r²SCAN+rVV10 gives H2O adsorbed on a full inhibitor layer of aniline (bound by aniline + OH* → C6H6N* + H2O; 4.5 per nm²) on amorphous Al$_2$O$_3$ surface with an OH density of 7.2 nm⁻² (A = 1.11 nm² per cell) (remark: one patch of a glass that a learned potential made; the slab has a lower form) a dipole moment change per cell upon adsorption (positive end outward = positive) of 0.24 e Å, a ZPE correction to the adsorption energy of 0.12 eV and a molar entropy of adsorption (harmonic) at 250 °C and 1 bar of -160 J/(mol K).
r²SCAN+rVV10 gives H2O adsorbed on a full inhibitor layer of acetylacetone (enol) (bound by Hacac → C5H7O2* + ½ H2; 3.3 per nm²) on bare Mo(110) slab (A = 1.54 nm² per cell) (remark: includes a rearrangement of the surface; the reference surface relaxed to a lower form) a dipole moment change per cell upon adsorption (positive end outward = positive) of 0.03 e Å, a work function change upon adsorption of -0.04 eV, a ZPE correction to the adsorption energy of 0.12 eV and a molar entropy of adsorption (harmonic) at 250 °C and 1 bar of -164 J/(mol K).
r²SCAN+rVV10 gives 1-hexyne adsorbed on NH$_2$/NH-terminated amorphous Si$_3$N$_4$ (4.3 NH$_2$/nm², 4.3 NH/nm²) (A = 1.16 nm² per cell) (remark: one patch of a glass that a learned potential made; the slab has a lower form) a dipole moment change per cell upon adsorption (positive end outward = positive) of -0.12 e Å, a ZPE correction to the adsorption energy of 0.03 eV and a molar entropy of adsorption (harmonic) at 250 °C and 1 bar of -173 J/(mol K).
r²SCAN+rVV10 gives NH3 adsorbed on a full inhibitor layer of bis(dimethylamino)dimethylsilane (bound by SiMe2(NMe2)2 → SiC6H17N2* + ½ H2; 1.9 per nm²) on bare Ru(0001) slab (A = 1.57 nm² per cell) (remark: the reference surface relaxed to a lower form) a dipole moment change per cell upon adsorption (positive end outward = positive) of 0.17 e Å, a work function change upon adsorption of -0.20 eV, a ZPE correction to the adsorption energy of 0.11 eV and a molar entropy of adsorption (harmonic) at 250 °C and 1 bar of -149 J/(mol K).
r²SCAN+rVV10 gives Ge2H6 adsorbed on Ge(100)-(2×1):H with one H per dimer atom (A = 1.28 nm² per cell) a dipole moment change per cell upon adsorption (positive end outward = positive) of 0.00 e Å, a ZPE correction to the adsorption energy of 0.02 eV and a molar entropy of adsorption (harmonic) at 250 °C and 1 bar of -148 J/(mol K).
r²SCAN+rVV10 predicts that H2O adsorbed on a full inhibitor layer of 3-hexyne (bound by hexyne → C6H9* + ½ H2; 2.8 per nm²) on clean TiN (100) facet (A = 1.78 nm² per cell) has a dipole moment change per cell upon adsorption (positive end outward = positive) of 0.11 e Å, a work function change upon adsorption of -0.11 eV, a ZPE correction to the adsorption energy of 0.11 eV and a molar entropy of adsorption (harmonic) at 250 °C and 1 bar of -155 J/(mol K).
r²SCAN+rVV10 gives HfCl4 adsorbed on bare Co(0001) (0.84 nm² cell) a dipole moment change per cell upon adsorption (positive end outward = positive) of 0.14 e Å, a work function change upon adsorption of -0.29 eV, a ZPE correction to the adsorption energy of 0.00 eV and a molar entropy of adsorption (harmonic) at 250 °C and 1 bar of -169 J/(mol K).
r²SCAN+rVV10 predicts that pentanenitrile adsorbed on amorphous SiO$_2$ surface with an OH density of 4.1 nm⁻² (A = 1.45 nm² per cell) (remark: one patch of a glass that a learned potential made; the slab has a lower form) has a dipole moment change per cell upon adsorption (positive end outward = positive) of -0.11 e Å, a ZPE correction to the adsorption energy of 0.06 eV and a molar entropy of adsorption (harmonic) at 250 °C and 1 bar of -192 J/(mol K).
r²SCAN+rVV10 gives BCl3 adsorbed on amorphous Si$_2$N$_2$O surface model with NH$_2$, OH and NH groups at respective areal densities of 1.7, 3.4 and 3.4 nm⁻² (A = 1.18 nm² per cell) (remark: includes a surface proton's move; one patch of a glass that a learned potential made; the slab has a lower form) a dipole moment change per cell upon adsorption (positive end outward = positive) of -0.54 e Å, a ZPE correction to the adsorption energy of 0.09 eV and a molar entropy of adsorption (harmonic) at 250 °C and 1 bar of -187 J/(mol K).
r²SCAN+rVV10 gives dimethylbis(methylcyclopentadienyl)hafnium adsorbed on AlN(0001) with three NH$_2$ and one NH$_3$ per four surface Al atoms (A = 1.00 nm² per cell) (remark: the polar slab has an unscreened field) a dipole moment change per cell upon adsorption (positive end outward = positive) of 0.21 e Å, a ZPE correction to the adsorption energy of 0.01 eV and a molar entropy of adsorption (harmonic) at 250 °C and 1 bar of -183 J/(mol K).
r²SCAN+rVV10 predicts that tetrakis(dimethylamido)titanium adsorbed on Cu$_2$O(100) with 5.6 bridging OH per 100 Å² (model for the native oxide on copper) (A = 1.43 nm² per cell) has a dipole moment change per cell upon adsorption (positive end outward = positive) of 0.33 e Å, a ZPE correction to the adsorption energy of 0.02 eV and a molar entropy of adsorption (harmonic) at 250 °C and 1 bar of -209 J/(mol K).
r²SCAN+rVV10 gives dichlorobis(cyclopentadienyl)hafnium adsorbed on bare Pt(111) slab (A = 1.07 nm² per cell) (remark: a lower, reacted state exists; its electronic state is in doubt) a dipole moment change per cell upon adsorption (positive end outward = positive) of 0.98 e Å, a work function change upon adsorption of -1.66 eV, a ZPE correction to the adsorption energy of -0.01 eV and a molar entropy of adsorption (harmonic) at 250 °C and 1 bar of -196 J/(mol K).